First-principles data

With GFN1-xTB (tight binding), we obtain for Al5InAs2P4 (space group P1) a polycrystalline shear modulus in the Voigt-Reuss-Hill approximation of 30.23 GPa, an isotropic Young's modulus in the Voigt–Reuss–Hill (VRH) scheme of 78.82 GPa, a maximum zone-centre vibrational frequency of the computational cell of 407.7 cm-1 and an Al5InP6–Al5InAs6 mixing energy (Cm endmembers as reference) of -23.87 meV/atom.

With SevenNet-0 (machine-learned potential), we obtain for HfZr2Ti3N6 (space group C2/m) a polycrystalline shear modulus in the Voigt-Reuss-Hill approximation of 114.4 GPa and an isotropic Young's modulus in the Voigt–Reuss–Hill (VRH) scheme of 301.6 GPa.

Calculations on Ta2WMoSi8 (space group Cmm2) with PET-OMAD-S (machine-learned potential) yield a polycrystalline shear modulus in the Voigt-Reuss-Hill approximation of 139.2 GPa, an isotropic Young's modulus in the Voigt–Reuss–Hill (VRH) scheme of 335.8 GPa and a Poisson's ratio νH in the Hill approximation of 0.206.

With PET-OMAD-S (machine-learned potential), we obtain for In3GaAlSb5 (space group Pm) a polycrystalline shear modulus in the Voigt-Reuss-Hill approximation of 22.98 GPa, an isotropic Young's modulus in the Voigt–Reuss–Hill (VRH) scheme of 59.10 GPa, a maximum zone-centre vibrational frequency of the computational cell of 309.2 cm-1, a Ga4AlSb5–In4AlSb5 mixing energy (Cm endmembers as reference) of 5.623 meV/atom, a Poisson's ratio νH in the Hill approximation of 0.286 and a theoretical Vickers hardness (Hv, empirical model) of 3.470 GPa.

Calculations on GeSn3O8 (space group P2/m) with SevenNet-l3i5+D3(BJ) (machine-learned potential) yield a polycrystalline shear modulus in the Voigt-Reuss-Hill approximation of 90.95 GPa and an isotropic Young's modulus in the Voigt–Reuss–Hill (VRH) scheme of 235.2 GPa.

Calculations on W6Mo (space group R-3) with MACE-MPA-0 (machine-learned potential) yield a polycrystalline shear modulus in the Voigt-Reuss-Hill approximation of 147.1 GPa, an isotropic Young's modulus in the Voigt–Reuss–Hill (VRH) scheme of 388.2 GPa, a C11 of 548.1 GPa, a C12 of 256.2 GPa, a C13 of 268.8 GPa and a C33 of 541.1 GPa.

With EAM (force field), we obtain for FePtNi2 (space group P-6m2) a polycrystalline shear modulus in the Voigt-Reuss-Hill approximation of 50.21 GPa, an isotropic Young's modulus in the Voigt–Reuss–Hill (VRH) scheme of 136.5 GPa, a C11 of 233.3 GPa, a C12 of 161.4 GPa, a C13 of 102.1 GPa and a C33 of 260.8 GPa.

Calculations on Mg5CdSe4S2 (space group Cm) with MACE-MPA-0 (machine-learned potential) yield a polycrystalline shear modulus in the Voigt-Reuss-Hill approximation of 16.80 GPa, an isotropic Young's modulus in the Voigt–Reuss–Hill (VRH) scheme of 45.08 GPa, a maximum zone-centre vibrational frequency of the computational cell of 314.3 cm-1, a Cd3Se2S–Mg3Se2S mixing energy (Cmc21 endmembers as reference) of 4.868 meV/atom, a Poisson's ratio νH in the Hill approximation of 0.342 and a longitudinal wave speed cL in a polycrystal of 4.652 km/s.

With MACE-MPA-0 (machine-learned potential), we obtain for AuCuSn2 (space group Pnnm) a polycrystalline shear modulus in the Voigt-Reuss-Hill approximation of 20.12 GPa, an isotropic Young's modulus in the Voigt–Reuss–Hill (VRH) scheme of 55.34 GPa, a Poisson's ratio νH in the Hill approximation of 0.375, a longitudinal wave speed cL in a polycrystal of 3.247 km/s, a shear sound speed (polycrystalline) of 1.453 km/s and a Debye temperature ΘD from the average sound velocity of 175.0 K.

Calculations on K4Na2Al2AsP3 (space group Cm) with PET-OMat-S (machine-learned potential) yield a polycrystalline shear modulus in the Voigt-Reuss-Hill approximation of 15.72 GPa, an isotropic Young's modulus in the Voigt–Reuss–Hill (VRH) scheme of 38.30 GPa, a maximum zone-centre vibrational frequency of the computational cell of 364.3 cm-1, a K2NaAlAs2–K2NaAlP2 mixing energy (Ibam endmembers as reference) of 0.956 meV/atom, a Poisson's ratio νH in the Hill approximation of 0.218 and a longitudinal wave speed cL in a polycrystal of 4.423 km/s.

With Stillinger-Weber (force field), we obtain for zinc-blende CdS (space group F-43m) a polycrystalline shear modulus in the Voigt-Reuss-Hill approximation of 41.66 GPa, an isotropic Young's modulus in the Voigt–Reuss–Hill (VRH) scheme of 101.8 GPa, a C11 of 108.0 GPa, a C12 of 37.56 GPa and a C44 of 46.58 GPa. When CdS (hexagonal, P63mc) is measured, the shear modulus is 15 GPa (polycrystal, 293 K) and the Young's modulus is 42 GPa (293 K, polycrystal average from single-crystal data).

With MACE-MPA-0 (machine-learned potential), we obtain for ZrScAg6 (space group P-6m2) a polycrystalline shear modulus in the Voigt-Reuss-Hill approximation of 31.45 GPa, an isotropic Young's modulus in the Voigt–Reuss–Hill (VRH) scheme of 84.00 GPa, a C11 of 116.1 GPa, a C12 of 71.06 GPa, a C13 of 57.18 GPa and a C33 of 167.5 GPa.

Calculations on TiW4 (space group Fmmm) with PET-MAD-S 1.6 (machine-learned potential) yield a polycrystalline shear modulus in the Voigt-Reuss-Hill approximation of 93.78 GPa and an isotropic Young's modulus in the Voigt–Reuss–Hill (VRH) scheme of 243.7 GPa.

With PET-OMat-S (machine-learned potential), we obtain for Ca2Pb3SnSb2 (space group P-4m2) a polycrystalline shear modulus in the Voigt-Reuss-Hill approximation of 11.06 GPa, an isotropic Young's modulus in the Voigt–Reuss–Hill (VRH) scheme of 30.21 GPa, a C11 of 48.40 GPa, a C12 of 31.10 GPa, a C13 of 32.82 GPa and a C33 of 49.06 GPa.

Calculations on TaNbN2 (space group P-6m2) with PET-OMat-S (machine-learned potential) yield a polycrystalline shear modulus in the Voigt-Reuss-Hill approximation of 218.0 GPa, an isotropic Young's modulus in the Voigt–Reuss–Hill (VRH) scheme of 536.4 GPa, a C11 of 615.6 GPa, a C12 of 192.0 GPa, a C13 of 151.6 GPa and a C33 of 770.8 GPa.

With PET-OMat-S (machine-learned potential), we obtain for Li2HfWO6 (space group R3) a polycrystalline shear modulus in the Voigt-Reuss-Hill approximation of 91.95 GPa, an isotropic Young's modulus in the Voigt–Reuss–Hill (VRH) scheme of 222.7 GPa, a C11 of 232.0 GPa, a C12 of 44.79 GPa, a C13 of 89.34 GPa and a C33 of 256.5 GPa.

Calculations on PdNiInSb (space group Pmn21) with PET-OMat-S (machine-learned potential) yield a polycrystalline shear modulus in the Voigt-Reuss-Hill approximation of 29.66 GPa, an isotropic Young's modulus in the Voigt–Reuss–Hill (VRH) scheme of 80.19 GPa, a Poisson's ratio νH in the Hill approximation of 0.352, a longitudinal wave speed cL in a polycrystal of 3.809 km/s, a shear sound speed (polycrystalline) of 1.822 km/s and a Debye temperature ΘD from the average sound velocity of 230.0 K.

Calculations on Mg2ClBr3 (space group P2/m) with SevenNet-0+D3(BJ) (machine-learned potential) yield a polycrystalline shear modulus in the Voigt-Reuss-Hill approximation of 9.32 GPa, an isotropic Young's modulus in the Voigt–Reuss–Hill (VRH) scheme of 23.54 GPa and a Poisson's ratio νH in the Hill approximation of 0.263.

With PET-OMAD-S (machine-learned potential), we obtain for HfZr2MoC4 (space group Cm) a polycrystalline shear modulus in the Voigt-Reuss-Hill approximation of 155.3 GPa and an isotropic Young's modulus in the Voigt–Reuss–Hill (VRH) scheme of 383.9 GPa.

With PET-MAD-S 1.6 (machine-learned potential), we obtain for BaSrSi4 (space group C2221) a polycrystalline shear modulus in the Voigt-Reuss-Hill approximation of 30.68 GPa, an isotropic Young's modulus in the Voigt–Reuss–Hill (VRH) scheme of 77.84 GPa, a BaSi2–SrSi2 mixing energy (P4332 endmembers as reference) of 1.808 meV/atom, a Poisson's ratio νH in the Hill approximation of 0.269, a longitudinal wave speed cL in a polycrystal of 5.025 km/s and a shear sound speed (polycrystalline) of 2.826 km/s.

Calculations on Mg2LaTaO6 (space group R-3) with PBEsol yield a polycrystalline shear modulus in the Voigt-Reuss-Hill approximation of 79.14 GPa, an isotropic Young's modulus in the Voigt–Reuss–Hill (VRH) scheme of 203.4 GPa, a C11 of 275.1 GPa, a C12 of 113.9 GPa and a C13 of 93.48 GPa.

Calculations on cubic indium nitride with PET-OMAD-S (machine-learned potential) yield a polycrystalline shear modulus in the Voigt-Reuss-Hill approximation of 51.63 GPa, an isotropic Young's modulus in the Voigt–Reuss–Hill (VRH) scheme of 136.8 GPa, a C11 of 169.7 GPa, a C12 of 110.9 GPa, a C44 of 75.23 GPa and a Poisson's ratio νH in the Hill approximation of 0.325.

With PET-OMat-S (machine-learned potential), we obtain for Ni5Ag2 (space group C2/m) a polycrystalline shear modulus in the Voigt-Reuss-Hill approximation of 42.92 GPa and an isotropic Young's modulus in the Voigt–Reuss–Hill (VRH) scheme of 117.8 GPa.

Calculations on Pb6S5Se (space group C2/m) with PET-OMat-S (machine-learned potential) yield a polycrystalline shear modulus in the Voigt-Reuss-Hill approximation of 25.50 GPa, an isotropic Young's modulus in the Voigt–Reuss–Hill (VRH) scheme of 65.16 GPa, a Poisson's ratio νH in the Hill approximation of 0.278, a longitudinal wave speed cL in a polycrystal of 3.337 km/s, a shear sound speed (polycrystalline) of 1.851 km/s and a Debye temperature ΘD from the average sound velocity of 203.2 K.